Simulation summary

Rh(111) surface carrying 1.3 adsorbed iodine atoms per nm², with no termination before adsorption, reaction I(g) → I(surface), 0.75 nm² surface cell; r2SCAN+rVV10 (remark: this method missed its lab check; its electronic state is in doubt; r2SCAN+rVV10's magnetism here may be an artefact); mean energy change of the reaction on going from zero to this coverage: -3.56 eV
zinc oxide, Pt atom occupying a Zn lattice site, charge 0, 2 unpaired electrons, off-site Pt relaxation, defect density 1×10^20 cm^-3, orientation-averaged; PBEsol (partly with r2SCAN force constants) + T-matrix and Boltzmann transport (remark: the same calculation in r2SCAN missed its lab check; leaves out scattering by the defect's spin or reorientation; sensitive to a small gap between the defect's levels); κ_lat(200 K): 27.7 W/m-K; κ_lat(400 K): 17.3 W/m-K; κ_lat(600 K): 12.3 W/m-K
amorphous In-Ga-Zn oxide (In:Ga:Zn = 2:3:1), O atom (bonded to 1 In and 2 Ga; 3.14 Å from the defect) at an O vacancy (charge +2; the missing O was bonded to 1 In, 2 Ga and 1 Zn; nearest metals In at 2.0 Å, Ga at 2.0 Å, Zn at 2.2 Å, Ga at 2.4 Å and Ga at 3.4 Å); HSE06 on r2SCAN geometries (remark: such values missed their lab check; a learned potential made the glass; includes a lasting rearrangement of the glass); C_Q(¹⁷O): 6.14 MHz
Si3H8* → SiH3SiH2* + SiH3* on Cl-precovered, Si-terminated NiSi2(111) (8.7 Cl/nm²), surface cell area 1.15 nm²; optB88-vdW//rev-vdW-DF2 (remark: the same calculation in rev-vdW-DF2 missed its lab check on clean surfaces' barriers; the surface itself rearranges; the layer rearranges into a higher form than its reference, and a lower one may exist; an adsorbed state may be short-lived; no saddle, and the path may rise further); energy of the highest point on the proposed reaction path with respect to the isolated adsorbed products: 1.33 eV
Si2H6 adsorbed on Si-terminated PtSi(011) (axes b < a < c) precovered with 3.8 CH3 per nm², 1.58 nm² cell; optB88-vdW//rev-vdW-DF2 (remark: the same calculation in rev-vdW-DF2 missed its lab check on clean surfaces); adsorption energy (negative values indicate binding): -0.55 eV; shift in adsorption energy vs. the clean surface (positive if weaker): -0.11 eV
OH/H-terminated AlN(10-10) (one OH on each surface Al, one H on each surface N), band of the antisymmetric C-H stretch of CH3 bonded to N (the higher in wavenumber of 2 such; 5 modes per cell) at the reacting site after the step O-H* + Hf(NMe2)4 → O-Hf(NMe2)3* + HNMe2, cell area 0.9 nm²; rev-vdW-DF2 (remark: the product may have lower forms); intensity-weighted centroid of the harmonic frequencies: 2974 cm-1
the gas-phase ion-pair formation e⁻ + MgCp(OSiMe3) → MgCp⁺ + OSiMe3⁻ + e⁻; ωB97M-V//ωB97X-D3(BJ) (remark: not checked against measurements); thermochemical reaction threshold ΔE(0 K): 8.60 eV
monoclinic HfO2 (space group P21/c), Ca on Hf's site next to N on O's site, charge +1, spin 1, on the O site with 3 Hf at a mean 2.08 Å, about C1 symmetry; hybrid DFT (HSE06) (remark: such values missed their lab check; not corrected for spin contamination); axial ZFS DSS from the spin-spin interaction alone: 37522 MHz; magnitude of the zero-field splitting parameter E (spin-spin contribution only): 174 MHz
aluminum arsenide (space group F-43m, #216), O_As at the As core of the 30° Shockley partial dislocation, Burgers vector 1/6⟨112⟩, line along ⟨110⟩, glide plane (111), core structure: glide set, with its core atoms paired along the line, one defect per 16.1 Å of line; DFT (r2SCAN); d_min(O–X) in bulk, X = any neighboring atom, charge state +1: 1.93 angstrom; Löwdin charge of O in the bulk, charge state +1: -0.80 e
aqueous Si–O bond cleavage by H2O, assisted by NH3, in the low-k organosilicate model cluster Si(CH3)2(OH)-OSi(OH)3, with 3 extra explicit water molecules and 1 M etchant, via an associative route; ωB97M-V/SMD//B3LYP-D4 (remark: this method missed its lab check); gas-phase electronic component of the free-energy barrier at 25 °C: -2.6 kJ/mol; continuum solvation contribution to ΔG‡ at 25 °C: 1.8 kJ/mol; zero-point energy contribution to the Gibbs free energy of activation at 25 °C: 22.4 kJ/mol; thermal enthalpy correction to ΔG‡ (excluding ZPE) at 25 °C: -8.0 kJ/mol; activation entropy term −TΔS‡ at 25 °C: 74.1 kJ/mol
bare GaN(10-10), surface N atom (bonded to 3 Ga, and to Si of the adsorbate; 0.1 Å above the adsorbate-free surface's top heavy atom; one of 2 alike) beside reacted Si2Cl6 (split into Cl4Si2 (on Ga and N) and 2 × Cl (on Ga)), coverage 1.01 per nm²; r2SCAN ΔSCF on r2SCAN+rVV10 geometries (remark: its lab check passed, but had no case like this; other products may be lower); N 1s binding energy (referenced to the vacuum level of the adsorbate-free surface, calibrated to one measured line): 402.86 eV; ΔBE(N 1s) vs. the substrate peak: 1.08 eV; initial-state contribution to the substrate-referenced nitrogen 1s binding-energy shift: 0.88 eV; N 1s final-state shift vs. the substrate line: 0.20 eV
C-type yttria, pair made of a Ca atom occupying an Y lattice site and a F atom occupying an O lattice site, charge +1, spin 1/2, on the Y site with 6 O at a mean 2.28 Å, about C1 symmetry, nucleus: Y with 6 O at 2.16 to 2.55 Å, 2.55 Å from the atom with the most spin; DD-PBE0 on HSE06 geometries; Voronoi spin population of the atom: -0.001 electrons
reaction chd* → cyclo[CH2CHCHCHCHCH]* + H* on Mo(110) precovered with 10.7 F per nm², 1.12 nm² cell, chd: 1,3-cyclohexadiene; r2SCAN+rVV10//rev-vdW-DF2 (remark: the same calculation in rev-vdW-DF2 missed its lab check on clean surfaces' barriers; the layer has a lower arrangement that the search missed; the layer rearranges into a higher form than its reference, and a lower one may exist; any barrier to entering the layer is left out); transition-state energy referenced to the vapor-phase reactant: -2.32 eV
adsorbate-free Ge(100) with buckled Ge-Ge dimers in a p(2×2) arrangement, surface Ge atom (bonded to 3 Ge, and to S of the adsorbate; 0.7 Å below the adsorbate-free surface's top heavy atom) beside reacted SF4 (split into F2S (on Ge) and 2 × F (on Ge)), areal coverage of 0.78 per square nanometer; r2SCAN+rVV10 (remark: other products may be lower); lower end of the Ge–Ge bond-length range: 2.44 angstrom; largest bonded Ge–Ge distance: 2.56 angstrom; distance from surface Ge to the bonded S atom of the adsorbate: 2.28 angstrom
dysprosia (space group Ia-3, #206), Ru atom occupying a Dy lattice site, at the 8a Wyckoff position with 6 O nearest neighbours, average distance 2.28 Å; G0W0@r2SCAN + r2SCAN relaxation energies (remark: less sure for a partly filled d or f shell; the host's gap may be too narrow; not converged with the cell's size; not checked against measurements); acceptor ionization energy (0/1-): 4.11 eV
the reaction Ta(CH3)2(NH)* → Ta(CH3)2* + NH* on N-terminated ε-TaN(10-11); harmonic transition-state theory on RPBE//rev-vdW-DF2 (remark: the saddle has no imaginary mode on a rigid slab); log₁₀ of the forward rate constant kf (s⁻¹) at 200 °C: 1.7; log₁₀ of the forward rate constant kf (s⁻¹) at 300 °C: 3.6; log₁₀ of the forward rate constant kf (s⁻¹) at 400 °C: 4.9; log₁₀(k_−1/s⁻¹), reverse step, per site with θ = 1 for each reacting adsorbate, T = 300 °C: 7.5
amorphous In-Ga-O with In:Ga = 1:5, O atom (bonded to 3 Ga; 3.24 Å from the defect) at interstitial H (charge +1; as a hydroxyl; nearest metals Ga at 2.4 Å, Ga at 2.6 Å, Ga at 2.7 Å, In at 2.8 Å and In at 2.9 Å); DFT (r2SCAN) (remark: such values missed their lab check; a learned potential made the glass); C_Q(¹⁷O): 4.32 MHz; EFG asymmetry parameter η: 0.31
Ta (space group P42/mnm), interstitial Ni; PBEsol on r2SCAN geometries (remark: not checked against measurements); E_sol(Ni) vs. bulk Ni: 1.38 eV
W diffusion along the coincidence interface of Mo(110) with Si-terminated 3C-SiC(111), matched at 6:5 surface cells, rotated by 19.5°, SiC strained by 2.3% and 0.2%; RPBE (remark: the same calculation in r2SCAN missed its lab check; an idealized interface); excess energy of W on a substitutional site over the most favorable W configuration there: 0.00 eV; energy of the W–vacancy complex on Mo sites above the most stable W configuration there: 1.01 eV; excess energy of interstitial or interstitialcy W over the most favorable W state there: 1.88 eV
amorphous indium gallium zinc oxide with an atomic ratio of In:Ga:Zn = 10:1:1, O atom (bonded to 4 In; 2.85 Å from the defect) at an O vacancy holding one H (charge +1; as H on metal; the missing O was bonded to 2 In and 1 Ga; nearest metals In at 1.8 Å, In at 2.2 Å, Ga at 2.8 Å, In at 3.2 Å and In at 3.6 Å); HSE06 on r2SCAN geometries (remark: such values missed their lab check; a learned potential made the glass); C_Q(¹⁷O): -2.32 MHz
self-supported h-BN sheet one atomic layer thick, one impact of a neutral 15 eV Ar atom, 0° incidence (along the normal), aimed 0.1 Å from the top B atom, passing a top B at 0.10 Å and a top N at 1.38 Å, slab temperature 0 K, depths from the uppermost host atom, positive into the slab; r2SCAN molecular dynamics (remark: one trajectory, not a mean); depth of the incident particle at 1.3 fs: -3.49 angstrom; depth of the incident particle at 8.9 fs: -2.84 angstrom; depth of the incident particle at 16.6 fs: -2.20 angstrom; depth of the incident particle at 26.2 fs: -1.50 angstrom; depth of the incident particle at 29.8 fs: -1.32 angstrom; depth of the incident particle at 61.9 fs: -1.39 angstrom
titanium dioxide (space group I41/amd, #141), mode I cleavage on (101), anatase structure, cleaved between atomic planes 1.18 Å apart, O-terminated on both faces; DFT (r2SCAN); energy per unit area to pull the two half-crystals rigidly apart by 1.05 Å: 1.992 J m⁻²; energy per unit area to pull the two half-crystals rigidly apart by 1.4 Å: 2.336 J m⁻²; energy per unit area to pull the two half-crystals rigidly apart by 1.9 Å: 2.595 J m⁻²; energy per unit area to pull the two half-crystals rigidly apart by 2.6 Å: 2.743 J m⁻²; energy per unit area to pull the two half-crystals rigidly apart by 3.6 Å: 2.807 J m⁻²; ideal work of separation (rigid, fully separated): 2.824 J m⁻²
oxidation of the Si-Si bond in the silicon cluster model Si(SiH3)(OH)2-SiH3 by H2O2 in aqueous solution, multistep oxidation in 1 M etchant with 2 extra explicit solvent waters; r2SCAN-D4/SMD//B3LYP-D4 (remark: this method missed its lab check); relative Gibbs energy of the pre-reactive complex (25 °C, separated reactants as zero): 12.5 kJ/mol; Gibbs free energy of the first intermediate (adduct) relative to the separated reactants at 25 °C: 63.8 kJ/mol; ΔG(IM2) relative to isolated reactants (adduct, T = 25 °C): 37.3 kJ/mol; Gibbs energy of the third transition state relative to the separated reactants (Si-O forming, Si-Si breaking, O-O breaking and H transfer, 25 °C): 40.1 kJ/mol; product-complex free energy at 25 °C, referenced to the free reactants: -525.3 kJ/mol
amorphous indium gallium zinc oxide with an atomic ratio of In:Ga:Zn = 2:1:1, O atom (neighbours Ga at 1.89 Å (which has 5 O), In at 2.14 Å (6 O), In at 2.18 Å (6 O), In at 2.48 Å (6 O)), sample 8, generated by quenching, no defect introduced, smeared by 1 eV, energy axis anchored to the peak position measured for ZnO; LAK with a full core hole on r2SCAN geometries (remark: not checked against measurements; a learned potential made the glass); cross section at the 1st of 3 maxima in the O K-edge NEXAFS spectrum: 1.04 Mb; O K-edge XAS peak cross-section (peak 2 of 3): 0.76 Mb; oxygen K-edge X-ray absorption cross section at peak 3 of 3: 0.83 Mb
bare hexagonal La2O3(0001), ordered monolayer of the phosphonic acid C8H19O3P (R-PO(OH)2 → RPO3H* + H*, R = octyl, H* on a surface anion), 4.99 molecules per nm², 2 per cell; r2SCAN+rVV10 on rev-vdW-DF2 geometries (remark: not checked against measurements; protons moved, so the layer isn't quite the equation's product; includes a rearrangement of the surface); ΔE_rxn per molecule (vs uncoated surface + gas, negative if favourable): -3.37 eV
amorphous In-Zn oxide (In:Zn = 1:2), O atom (bonded to 2 In and 2 Zn; 3.18 Å from the defect) at an O vacancy (charge +2; the missing O was bonded to 2 In and 2 Zn; nearest metals Zn at 2.1 Å, Zn at 2.3 Å, In at 2.4 Å, In at 2.4 Å and Zn at 2.8 Å); LAK on r2SCAN geometries (remark: such values missed their lab check; a learned potential made the glass; includes a lasting rearrangement of the glass); C_Q(¹⁷O): -2.44 MHz
amorphous Ga-Zn-O with Ga:Zn = 1:2, Zn atom (bonded to 4 O; 3.34 Å from the defect) at an O vacancy holding one H (charge -1; as H on metal; the missing O was bonded to 1 Ga and 3 Zn; nearest metals Zn at 1.8 Å, Zn at 1.9 Å, Ga at 2.3 Å, Zn at 2.4 Å and Zn at 3.3 Å); HSE06 on r2SCAN geometries (remark: such values missed their lab check; a learned potential made the glass; metals trap two of the electrons, and in HSE06 such forms are almost never as stable as charge +1; includes a lasting rearrangement of the glass); ⁶⁷Zn quadrupolar coupling constant C_Q: -19.3 MHz
CH3CCH2N(CH3)CH3 surface species on a NiAl(100) slab with aluminum termination; rev-vdW-DF2; net atoms-in-molecules (AIM) charge of the adsorbate: -1.55 e; adsorption-induced work function change at a coverage of one adsorbate per 1.0 nm²: -0.87 eV; wavenumber of the stiffest harmonic adsorbate mode: 3022 cm-1
elementary step Si3H8* → SiH3SiH2SiH2* + H* on NiSi(111) (Ni/Si termination, Cl precoverage 6.9 nm⁻²), surface cell area 1.16 nm²; RPBE//rev-vdW-DF2 (remark: an adsorbed state may be short-lived; the reactant is unbound in this method, so this means little); Ea from the adsorbed reactant: 0.40 eV
4H-silicon carbide, pair made of a P atom occupying a Si lattice site and a missing Si atom, hexagonal and quasi-cubic Si sites, net spin 2 μB at charge +1 and 3 μB at charge 0, metastable configuration at charge +1; HISS (remark: the same atoms are lower as another defect; may be a broken-symmetry spin state; the spin is unsure; this method missed its lab check); donor level (1+/0) above Ev: 1.19 eV; donor ionization energy (1+/0): 2.49 eV
cubic indium(III) oxide, Rh atom occupying an In lattice site, indium site having 6 oxygen neighbours, mean distance 2.18 Å, excess of spin-up over spin-down worth 2 μB at charge +2 and 1 μB at charge +1; DFT (r2SCAN) (remark: the carrier changes its orbital on the way; such barriers missed their lab check, and real ones can be far lower); ΔEb for e⁻ capture (Marcus), initial charge state +2: 0.50 eV
rhenium (space group P63/mmc, #194), vacancy-trapped oxygen, O coordination: 3 Re, incl. E_f(vacancy), O source: H2O, H2 released; RPBE on rescaled r2SCAN geometries (remark: not checked against measurements); solution energy without ZPE correction: 3.87 eV; solution energy including r2SCAN zero-point energy: 3.67 eV